MgPPt (space group Pmc21) by r²SCAN -> minimum platinum–phosphorus bond distance d_min 2.27 Å, minimum magnesium–phosphorus bond distance d_min 2.78 Å
Cs2O6PtSe2 (space group C2/m) by r²SCAN -> minimum selenium–oxygen bond distance d_min 1.65 Å, minimum platinum–oxygen bond distance d_min 2.02 Å, minimum cesium–oxygen bond distance d_min 2.92 Å
Zr3Zn2Ga4 (space group C2/m) by r²SCAN -> minimum zinc–gallium bond distance d_min 2.43 Å, minimum zirconium–gallium bond distance d_min 2.90 Å
InSnY2 (space group P4/mmm) by r²SCAN -> minimum yttrium–indium bond distance d_min 3.30 Å, minimum yttrium–tin bond distance d_min 3.30 Å
CuFeMg14O16 (space group P4/mmm) by r2SCAN+U -> minimum magnesium–oxygen bond distance d_min 2.04 Å, minimum copper–oxygen bond distance d_min 2.10 Å, minimum iron–oxygen bond distance d_min 2.10 Å
BaRbSb (space group P63/mmc) by r2SCAN+rVV10 -> minimum barium–antimony bond distance d_min 3.50 Å, Rb–Rb nearest-neighbor distance 3.72 Å
SrScAu2 (space group Fm-3m) by r²SCAN -> minimum scandium–gold bond distance d_min 3.11 Å, minimum strontium–gold bond distance d_min 3.11 Å
Cl6InNa2Tl (space group R3) by r2SCAN+rVV10 -> minimum indium–chlorine bond distance d_min 2.52 Å, minimum sodium–chlorine bond distance d_min 2.72 Å, minimum thallium–chlorine bond distance d_min 3.03 Å
Ba2GaPPt6 (space group R-3m) by r²SCAN -> minimum platinum–phosphorus bond distance d_min 2.36 Å, minimum platinum–gallium bond distance d_min 2.54 Å, minimum barium–platinum bond distance d_min 3.36 Å
Au3GaSr2Zn4 (space group P-4m2) by r²SCAN -> minimum gold–zinc bond distance d_min 2.59 Å, minimum zinc–gallium bond distance d_min 2.60 Å, minimum strontium–zinc bond distance d_min 3.37 Å
Rb3CdNi2F9 (space group P-3m1) by r2SCAN+U -> minimum nickel–fluorine bond distance d_min 2.01 Å, minimum cadmium–fluorine bond distance d_min 2.21 Å, minimum rubidium–fluorine bond distance d_min 2.94 Å
WNi15Al4 (space group P4/mmm) by r²SCAN -> minimum nickel–aluminum bond distance d_min 2.46 Å, Ni–Ni nearest-neighbor distance 2.48 Å, minimum tungsten–nickel bond distance d_min 2.51 Å
RbCmP4O12 (space group C2/c) by r²SCAN -> minimum phosphorus–oxygen bond distance d_min 1.48 Å, nearest-neighbour distance d(Cm–O) 2.43 Å, minimum rubidium–oxygen bond distance d_min 2.88 Å
ScCuSi (space group P63/mmc) by r²SCAN -> minimum copper–silicon bond distance d_min 2.33 Å, minimum scandium–copper bond distance d_min 2.88 Å
Gd5Ir2 (space group C2/c) by r²SCAN -> minimum gadolinium–iridium bond distance d_min 2.78 Å
CdFeO12P3Sn (space group R3c) by r2SCAN+U -> minimum phosphorus–oxygen bond distance d_min 1.51 Å, minimum iron–oxygen bond distance d_min 1.94 Å, minimum tin–oxygen bond distance d_min 1.99 Å, minimum cadmium–oxygen bond distance d_min 2.30 Å
AgCdO2 (space group C2/m) by r²SCAN -> minimum silver–oxygen bond distance d_min 2.06 Å, minimum cadmium–oxygen bond distance d_min 2.33 Å
Co9YZr2 (space group R3m) by r²SCAN -> Co–Co nearest-neighbor distance 2.37 Å, minimum zirconium–cobalt bond distance d_min 2.78 Å, minimum yttrium–cobalt bond distance d_min 2.83 Å
KCoVSe3 (space group P21/m) by r²SCAN -> minimum cobalt–selenium bond distance d_min 2.31 Å, minimum vanadium–selenium bond distance d_min 2.53 Å, minimum potassium–selenium bond distance d_min 3.23 Å
AlIn2Y2 (space group P4/mbm) by r²SCAN -> minimum indium–aluminum bond distance d_min 2.84 Å, minimum yttrium–indium bond distance d_min 3.09 Å
Au3Ga2Y (space group C2/m) by r²SCAN -> minimum gold–gallium bond distance d_min 2.48 Å, minimum yttrium–gold bond distance d_min 3.04 Å, minimum yttrium–gallium bond distance d_min 3.17 Å
CsS3U (space group Pm-3m) by r2SCAN+rVV10 -> minimum uranium–sulfur bond distance d_min 2.61 Å, minimum cesium–sulfur bond distance d_min 3.69 Å
Ac3CeCs4Se8 (space group R-3m) by r2SCAN+rVV10 -> minimum cerium–selenium bond distance d_min 3.03 Å, minimum actinium–selenium bond distance d_min 3.11 Å, minimum cesium–selenium bond distance d_min 3.63 Å
CsSbTl2 (space group Cmcm) by r2SCAN+rVV10 -> minimum thallium–antimony bond distance d_min 3.21 Å, minimum cesium–thallium bond distance d_min 3.78 Å